DFT results

| formula | space group | case | functional | remark | result |
|---|---|---|---|---|---|
| bare Ru(0001) | - | reaction [C2H5S]* + HfCl4 → Cl* + [C2H5S]HfCl3 at a full inhibitor layer of diethyl disulfide (bound by Et2S2 → 2 C2H5S*; 2.5 per nm²), 1.57 nm² cell, gas at 10 Pa | transition-state theory on rev-vdW-DF2//r²SCAN+rVV10 | not checked against measurements; no saddle was found; the products lie above the transition state; with estimated vibrations | decadic logarithm of the reaction probability per incident molecule at 250 °C -9.6 |
| intermetallic RhAl | Pm-3m | APB on (110), displacement 1/2[1-11], after in-plane sliding from the ideal geometry, 3% out-of-plane tensile strain, constant-stress work term included | LDA on r²SCAN geometries | the same calculation in r2SCAN missed its lab check | planar fault energy 491 mJ/m² |
| BH3 adsorbed on Rh(111) precovered with 1.3 acac per nm² | - | 1.57 nm² cell, acac: acetylacetonate | RPBE//rev-vdW-DF2 | the same calculation in rev-vdW-DF2 missed its lab check on clean surfaces | binding energy to the surface (negative if bound) -1.98 eV |
| gaseous Zr(OH)2 | - | - | ωB97M-V//PBE0-D3(BJ) | spin-contaminated; a ground state's spin is unsure | electronic ground-state spin multiplicity 1 |
| Gd-substituted wurtzite GaN (8.33% cation-site substitution) | - | (0001) film, +2% epitaxial strain, one Ga44Gd4N48 SQS supercell | LDA | the same calculation in r2SCAN+rVV10 missed its lab check | ε_∞ perpendicular to c 6.15; ε∞ (E ∥ c) 6.17 |
| α-cristobalite SiO2(101) with 4.9 Si-H per nm² | - | etch step (*O)3SiH + HF(g) + HF(g) → (*O)2SiHF + *OH + HF(g) (HF breaking the Si-O back bond, with a second HF as the proton's relay), 1.63 nm² slab model | r²SCAN+rVV10 | - | position of the slab's highest filled level prior to reaction, with the vacuum level set to zero -8.13 eV; vacuum-aligned LUMO level of the starting slab -0.74 eV; change Δp in the outward component of the cell's electric dipole moment from the starting surface to the activated complex -0.22 e Å |
| the aqueous oxidation of the Ge-H bond of GeH2(GeH3)-H (a cluster model of germanium) by peracetic acid | - | 3 further explicit waters, etchant at 1 mol/L, one-step oxidation | ωB97M-V/SMD//B3LYP-D4 | this method missed its lab check; B3LYP-D4 and ωB97M-V disagree, so the saddle may be misplaced; probably too high, as this functional overestimates saddles with a long O-O bond; ωB97M-V's barriers for Ge and SiGe are far above those from measured etch rates | Gibbs free energy of activation ΔG‡ at 25 °C for the greatest climb from the reactants or any previously reached minimum 130.2 kJ/mol; log10 of the pseudo-first-order Eyring rate constant per bond in s⁻¹ at 25 °C and 1 mol/L etchant -10.0; log k_2 (Eyring, per bond, k_2 in M⁻¹ s⁻¹, 25 °C, infinite dilution) -10.0 |
| the aqueous cleavage of the Al-O bond of Al(OH)2(H2O)-OSi(OH)3 (a cluster model of a silicate of Al) by HF2⁻ | - | 3 further explicit waters, etchant at 1 mol/L, a path on which the metal first binds the new group | ωB97M-V/C-PCM//B3LYP-D4 | this method missed its lab check; the change with temperature is unreliable; the metal has fewer neighbors than in many solids, so may react far more easily than its film; the metal may hold too few waters; ωB97M-V's barriers on metals are below measured ones; forms with a further bridge, which can be much lower, were left out | log10 of the pseudo-first-order Eyring rate constant per bond in s⁻¹ at 80 °C and 1 mol/L etchant 2.8 |
| pair of neutral Ni and Se atoms in vacuum | - | energies in the center-of-mass system, classical scattering by the repulsive branch of the lowest state identified | scalar-relativistic ωB97M-V | not checked against measurements | σ_MT(E = 100 eV) 3.59 Å²; σ_MT(E = 300 eV) 2.31 Å²; σ_MT(E = 1000 eV) 1.27 Å²; σ_MT(E = 3000 eV) 0.646 Å² |
| CH2 adsorbed on Si-terminated IrSi(011) (axes b < a < c) | - | - | rev-vdW-DF2 | this method missed its lab check | formation energy (reference species: CH4(g), H2(g)) 0.72 eV |
| (2×1)-reconstructed Si0.5Ge0.5(100) with each dimer atom capped by one H | - | Ge2H6 adsorbed, slab cell with a surface area of 1.22 nm² | r²SCAN+rVV10 | not checked against measurements; one random arrangement of the alloy | adsorption energy for molecular (undissociated) adsorption, negative if favourable -0.37 eV |
| TiN(111), with a full layer of NH in the places of the next N | - | etch step *Ti + *NH2 + HF(g) → *Ti-F + NH3(g) (HF turning NH2 into NH3; once the site has reacted with 1 HF), A = 0.93 nm² per surface cell | RPBE//r²SCAN+rVV10 | not checked against measurements; a better way to the gas may need less | overall activation energy with desorption included, taken as the largest climb from any state to a later one 0.37 eV |